r2SCAN+rVV10 predicts that the reaction Si-C + HCl → Si-Cl + H-C of one molecule with one Si-C bond in organosilicate glass (SiCOH) with CH2 as a quarter of its bridges (modelled as Si32C16O48H32) (at one 1.9 Å bond picked for a low product, with the attacked Si bonded to 1 O and 3 C, and the leaving C to 2 H and 2 Si at angles of 108°, 109° and 117° to the bond, at the transition state) (remark: the glass is a bond-switching model) has an imag. freq. (rest of host fixed) of 715 cm-1, an internuclear distance r between the attacked silicon and the leaving carbon of 2.24 Å, a d(Si–Cl) between the attacked atom and the Cl from the molecule of 2.81 Å, an internuclear distance r from the transferred H to the Cl of the attacking molecule of 1.64 Å and a distance of the transferred hydrogen atom from the leaving carbon atom of 1.32 Å.